Simulation summary

SevenNet-0 (machine-learned potential) predicts that CsKZnS2O6 in R3m, #160 has a Debye temperature (elastic) of 289.0 K.